Simulation summary

We ran r2SCAN on GaAl2BAs4 in Cm (+0.8% uniaxial strain along [100]) and found that its cell volume per atom is 20.6 Å³/atom.
We ran Stillinger-Weber (force field) on ordered Hg0.5Zn0.5S in Cm and found that its wavenumber of the lowest-lying optical phonon at the Brillouin zone centre (negative if imaginary) is 55.10 cm^-1.